When an O atom (neighbours Ga at 1.90 Å (which has 4 O), Ga at 1.90 Å (5 O), Zn at 2.03 Å (5 O), Zn at 2.23 Å (4 O); 3.82 Å from the defect) at an O vacancy holding two H (charge 0; as two H on metals; the missing O was bonded to 2 In and 2 Zn; nearest metals In at 1.9 Å, In at 2.2 Å, Zn at 2.3 Å, Zn at 2.3 Å and Ga at 3.4 Å) in low-density amorphous structure of InGaZnO4 at 5.24 grams per cubic centimetre is calculated with HSE06 on r²SCAN geometries (remark: such values missed their lab check; a learned potential made the glass), the ¹⁷O QCC (C_Q) is 3.89 MHz and the electric-field-gradient (EFG) asymmetry η is 0.67.
When an O atom (bonded to 4 Ga at 1.87 to 2.24 Å) in amorphous Ga2O3 (defect-free, quenched sample 2) is calculated with LAK on r²SCAN geometries (remark: such values missed their lab check; a learned potential made the glass), the ¹⁷O QCC (C_Q) is 2.64 MHz.
We ran LAK on r²SCAN geometries on an O atom (bonded to 4 In; 3.85 Å from the defect) at interstitial H (charge +1; as a hydroxyl; nearest metals In at 2.9 Å, In at 2.9 Å, In at 2.9 Å, In at 3.1 Å and In at 3.1 Å) in amorphous In2O3 (remark: such values missed their lab check; a learned potential made the glass) and found that its ¹⁷O QCC (C_Q) is 1.85 MHz.
We ran LAK on r²SCAN geometries on an O atom (bonded to 2 Ga and 1 Zn; to 2 Ga and 2 Zn without the defect; 3.04 Å from the defect) at an O vacancy (charge +2; the missing O was bonded to 1 In, 2 Ga and 1 Zn; nearest metals Zn at 2.3 Å, In at 2.6 Å, Ga at 2.8 Å, Ga at 2.9 Å and Ga at 3.1 Å) in amorphous In-Ga-Zn oxide (In:Ga:Zn = 1:3:6) (remark: such values missed their lab check; a learned potential made the glass; the sign means little, as η is near 1) and found that its ¹⁷O QCC (C_Q) is 4.18 MHz.